First-principles data

At the PBEsol level, Al2 Ga12 Li21 [P-1] (near configuration) shows a shortest Al–Al distance of 2.698 angstrom.